Simulation summary

Formula	Symmetry	System	Theory	Remark	Result
Cd₆MgZnS₈ (cadmium magnesium zinc sulfide)	Pm	-	PET-OMat-S (machine-learned potential)	-	transverse sound velocity vt of the polycrystalline aggregate 2.112 km s⁻¹; elastic-constant Debye temperature TD 241.6 K
La-Y-Pd-Pt compound La₄Y₆Pd₃Pt	P1	-	DFT (PBEsol)	-	crystallographic density Dx 7.046 g cm⁻³; mean nearest-neighbour distance 2.914 Å; a-axis lattice constant 6.540 Å; b lattice parameter 7.385 Å; cell length c 8.621 Å; average distance between Pt and its 7 nearest neighbours 2.927 Å
Mg-Sc-Pt-Au compound MgScPtAu	F-43m	-	DFT (PBEsol)	-	B0 124 GPa
Ni₅Si (nickel silicide)	P-62m	Mn substituting for Ni (next to 9 Ni and 3 Si), sublattice concentration 1/30	DFT (PBEsol)	doubtful	net spin magnetisation per cell 5.332 Bohr magnetons
Mg2AuAg	Fm-3m	-	HISS	-	calculated electronic band gap 0.00 eV
Zr-Pd-Al compound Zr₂PdAl₃	P6₃/mmc	Li substituting for Pd, sublattice concentration 1/6	WC	-	DOS near EF (about ±0.4 eV) 0.850 states/eV per atom
IrNiSe₄ (iridium nickel selenide)	C2/m	two-dimensional (2D) nanosheet, 3L	rVV10	-	cleaving energy 0.79 J/m2
Ga8Se3S5	P1	neutral Se vacancy (site 1 of 3), 32-atom cell, from the pure elements	PET-OMat-S+D3(BJ) (machine-learned potential)	-	formation enthalpy 2.55 eV
NaCuF3	Pnma	(001) surface, 10.7 Å film	DFT (PBEsol)	doubtful: the cells may differ in a second way, such as a distortion that only some of them made, so their differences needn't come from the stated change	surface energy 0.36 J/m2
La₂CrO₆ (lanthanum chromium oxide)	C2/c	(001) slab, slab thickness = 8.0 Å	HISS+SOC	-	electron affinity χ 2.39 eV
ZnTiNb₂O₈ (zinc titanium niobium oxide)	P2	neutral Nb vacancy (4-fold site), vs. pure elements, 24 atoms/cell	WC	doubtful: it includes the strain energy of another functional's geometry	formation enthalpy 16.48 eV
ceria (CeO₂)	Fm-3m	C substituting for O, dopant: C, 2.5%	DFT (PBEsol)	-	net spin magnetisation per cell 2 Bohr magnetons